DFT results

orthorhombic Cs3WSbTe3 [Pnma, orthorhombic] by HSE06 => theoretical bandgap energy 1.29 eV
triclinic Y2Hf3O9 [P-1, triclinic] by HSE06 => theoretical bandgap energy 5.79 eV
triclinic HgZnSi2As3P [P1, triclinic], start: r²SCAN by GW (G₀W₀@r2SCAN) => theoretical bandgap energy 1.83 eV
orthorhombic CsPt10As3 [Amm2, orthorhombic] by r²SCAN => theoretical bandgap energy 0.00 eV